Computed values

HSE06@PBE gives calcium oxide (CaO) a theoretical band gap of 5.62 eV. When it is measured, the band gap is 6.9 eV (direct, from optical data).
DFT (PBEsol) predicts that Sr2TiNbO6 (P4/mmm) (-1.2% uniaxial strain along [001]) has a lattice constant a of 3.973 Å, a lattice constant c of 7.821 Å, a density of 5.541 g/cm³, a mean distance to the nearest neighbour of 2.115 Å, a shortest distance from Nb to its first shell of neighbours of 1.971 Å and a longest distance from Nb to its first shell of neighbours of 1.987 Å.
r2SCAN meta-GGA predicts that K2Na3I5 (I4/mmm) (remark: without LO-TO splitting) has a highest zone-center phonon of 164 cm-1.
MACE-MPA-0 (machine-learned potential) predicts that MnSbO3 (R3m) has a shear modulus (Hill average) of 33.32 GPa, a Young's modulus (Hill average) of 87.92 GPa, an elastic constant C11 of 141.3 GPa, an elastic constant C12 of 70.83 GPa, an elastic constant C13 of 35.21 GPa and an elastic constant C33 of 165.1 GPa.